DFT results

With HSE06 ΔSCF on r²SCAN+rVV10 geometries, we obtain for a surface O atom (bonded to 2 Hf, and to Zr of the adsorbate; 1.4 Å below the adsorbate-free surface's top heavy atom) beside the adsorbed product of the step O-H* + Zr(NMe2)4 → O-Zr(NMe2)3* + HNMe2 on a-HfO2 (6.7 OH/nm²) (at a coverage of 0.84/nm²) (remark: its lab check passed, but had no case like this; one small patch, and a learned potential made the glass; the product may have lower forms) an E_B(O 1s) (adsorbate-free surface E_vac = 0, calibrated to one experimental line) of 534.42 eV and a ΔE_B(O 1s) relative to the substrate line of 0.07 eV.